First-principles data

[PBEsol] beta-Ga2O3(100) surface (C2/m), slab thickness = 18.2 Å (remark: doubtful: it includes the strain energy of another functional's geometry): surface energy = 0.72 J/m2
[rev-vdW-DF2] Mo2S3Se (Pm), 2D sheet, 1L: electron effective mass = 0.53 m_e